diamond (carbon), V(C)–N(C) pair, +1 charge state, C_3v configuration
functional: RPBE at r2SCAN's lattice
mean separation of the defect's nitrogen atom from 3 neighbouring carbon atoms: 1.484 angstrom